First-principles data

When a neutral Ga-site vacancy (site 1 of 3) in Y2CoNi3Ga4 in P-4m2 (30-atom cell) is calculated with r2SCAN, the density of states within about 0.4 eV of the Fermi energy is 0.597 states/eV per atom.
We ran LDA on Cu substituting for Pd (8-fold site) in Ti3Pd4 in R-3 (1 in 16) and found that its density of states within about 0.4 eV of the Fermi energy is 1.103 states/eV per atom.
When a vanadium-for-Mo substitution (11-fold site) in Mo3Al8 in C2/m (1 in 9) is calculated with BLYP, the density of states within about 0.4 eV of the Fermi energy is 0.297 states/eV per atom.
When a Li-for-Ta substitution in D022 TaAl3 (1 in 9) is calculated with r2SCAN, the density of states within about 0.4 eV of the Fermi energy is 0.191 states/eV per atom.